First-principles data

| Formula | Space group | System | Theory | Remark | Highest stable charge [e] | Lowest stable charge [e] |
|---|---|---|---|---|---|---|
| C-type Dy₂O₃ | - | Siᵢ defect | DD-RSH-CAM | a further charge may be stable; a lower state may be missing; this method missed its lab check | 4 | 0.00 |
| 2H-MoSe2 | P63/mmc | In on Mo's site | DD-RSH-CAM | this method missed its lab check | 0.00 | -2 |
| GaInO₄Zn | R3m | Fe_Ga defect | HSE06 | this method missed its lab check | 1 | 0.00 |
| zinc-blende Ge₀.₅Si₀.₅ | F4̄3m | substitutional vanadium on the germanium site | DD-RSH-CAM | this method missed its lab check | 0.00 | -1 |